formula, space group, system, method, remark, substitution energy [eV]
MgZnO2, Pmma, "Ga substituting for Zn (site 1 of 2), 1 in 8", MS2, doubtful: it includes the strain energy of another functional's geometry, 1.24
Cu₄LaCa₂Si₄, C2/m, "Ag-on-Cu substitution (3-fold site), 1-in-12 replacement", MS-PBEl, doubtful: it includes the strain energy of another functional's geometry, 0.15
CaMn3V4O12, Im-3, "S substituting for O, 1 in 24", DFT (r2SCAN), -, 4.15
InTi₂N MAX phase, -, "Nb-on-In substitution, 1-in-8 replacement", MS1, doubtful: it includes the strain energy of another functional's geometry, 0.67
ordered Hg₀.₄Zn₀.₆S, Cm, "Au-on-Zn substitution (site 3 of 3), 1-in-9 replacement", rev-vdW-DF2, doubtful: it includes the strain energy of another functional's geometry, 2.62
gray antimony (Sb), -, "substitutional Al atom, 1-in-32 replacement", DFT-LDA, -, 0.31
ZnAgCaSi₂, I4̄m2, "Cd-on-Ag substitution, 1-in-5 replacement", DFT (PBEsol), -, 0.53
Y4PSe2S, P2/m, "Sb substituting for P, 1 in 4", DFT (PBEsol), -, 1.83